HSE gives InGaAs2 (space group Cmmm) (remark: doubtful: it includes the strain energy of another functional's geometry) an energy of mixing from InAs and GaAs in the P42/mnm structure of 13.80 meV/atom.
DFT-LDA predicts that Fe2Ni3Ag (space group P4/mmm) has a magnetic moment of 1.13 μB/atom.